compound & space group & case & functional & remark & result & experimental value \\
\hline
RhSi3As3 & Cm, monoclinic & - & r²SCAN+rVV10 & - & lowest optical phonon frequency at Γ 146 cm-1; highest zone-centre vibrational frequency including the LO shift 467 cm-1 & - \\
Zr2CN & P4/mmm, tetragonal & - & r2SCAN & - & line resistivity at 8 nm linewidth and 300 K (square cross-section, r2SCAN) 20.4 μΩ-cm & - \\
ordered GaSe0.5S0.5 & P63mc, hexagonal & carriers: holes & PBEsol, with HSE06's band energies & - & relative contribution of acoustic modes to the resistivity of holes, to the nearest 5% 10 %; valence-band DOS mass m*_DOS based on HSE06 band energies 0.82 m_0 & - \\
GaBr2O6Cl & P1, triclinic & gap: HSE06, wavelength: 589, thickness: 500 & r²SCAN with independent particles and HSE06's gap & - & high-frequency dielectric constant ε_∞ in the independent-particle approximation 3.06 & - \\
MgBaSbAs & I4/mmm, tetragonal & - & r²SCAN+rVV10 & - & volumetric mass density 5.13 g cm⁻³; energy above the convex hull of competing phases 12 meV atom⁻¹; atomization energy per atom 3.52 eV/atom; DOS(E_F) 0.11 per eV per atom & - \\
LiI3 & P-62m, hexagonal & no spin & r²SCAN+D4 & - & volumetric mass density 4.14 g cm⁻³; DOS(E_F) 0.033 per eV per atom & - \\
CuNi3O4 & Pm-3m & - & r²SCAN, from the elastic constants & - & polycrystalline longitudinal sound velocity 6.90 km/s; S-wave velocity V_S of the polycrystalline aggregate 3.53 km/s; Θ_D (elastic) 564 K & - \\
Hf3Ba4PoO12 & I4/m, tetragonal & - & a calculation of effective masses (r²SCAN on HSE06's structure, without spin-orbit coupling) & - & average effective mass of holes with the r²SCAN functional 0.68 m_0; DOS effective mass of electrons m_de 1.42 m_0; effective electron mass m_n* in the direction of lowest mass 0.38 m_0; energy of the next band above the CBM at the same k-point, relative to the CBM 0.50 eV; hole DOS mass 2.00 m_0; hole effective mass in the lightest direction 0.47 m_0 & - \\
ilmenite-type SnCaO3 & - & - & r²SCAN+rVV10 & - & magnetization M 0.00 μB per atom & - \\
Cu5Zr & F-43m, cubic & - & PBEsol with the coupling to phonons & - & γ 14.28 mJ/(mol K²) & - \\
OsRu2YB2 & Cmmm, orthorhombic & - & r2SCAN & - & solar absorptance of a flat surface 38 %; negative of the ratio of the real to the imaginary part of the permittivity at 633 nm 0.46; reflectance R at λ = 633 nm 59 %; visible light transmittance of a film 10 nm thick 37 %; difference in reflectivity between polarization directions at a wavelength of 633 nm 7 points; mean imaginary relative permittivity ε″ due to interband transitions in the 800–2500 nm range 44.6 & - \\
sellaite (MgF2) & - & - & r2SCAN & - & optical permittivity ε_opt 1.95; lowest optical phonon frequency at Γ 85 cm-1; highest zone-centre vibrational frequency including the LO shift 623 cm-1 & electronic permittivity = 1.9 (rutile) \\
TiS2 & P-3m1, trigonal & gap: HSE06, wavelength: 589, thickness: 500 & r²SCAN with independent particles and HSE06's gap, where absorption reaches 1 per μm & by direct transitions alone, 0.36 eV above the indirect gap & photon energy at α = 1 × 10⁴ cm⁻¹ 1.20 eV & - \\
CsIBr2 & Pnma, orthorhombic & - & r²SCAN+rVV10 & - & volumetric mass density 4.41 g cm⁻³; energy above the convex hull of competing phases -51 meV atom⁻¹; atomization energy per atom 2.44 eV/atom & density = 4.25 g/cm³ (298 K) \\
SnAlGaSb2 & Pnma, orthorhombic & - & HSE06+D3 & - & calculated lowest direct bandgap 1.08 eV; volumetric mass density 5.26 g cm⁻³; energy above the convex hull of competing phases 25 meV atom⁻¹ & - \\
YB6 & Pm-3m & - & PBEsol & - & volumetric mass density 3.77 g cm⁻³; DOS(E_F) 0.12 per eV per atom & density = 3.72 g/cm³ (288 K) \\